Calculated properties

[rev-vdW-DF2] C54-TiSi₂(111) slab with one P atom substituted at the Ti site 1.0 Å below its Si-terminated surface, axes a < b < c, P relaxes off the site (remark: this method missed its lab check on pure metals; the clean surface is partly reconstructed; metastable, as the impurity lies lower away from the site): substitution energy of P for Ti (P referenced to gas-phase PH₃ minus 3/2 H₂, Ti to solid Ti) = 1.79 eV, segregation energy relative to the equivalent site 4.7 Å below the surface (negative if this site is favored) = -1.79 eV